Computed values

formula; symmetry; method; calculated band gap [eV]
YGa2AlO6; Cm; DFT-PBEsol; 3.0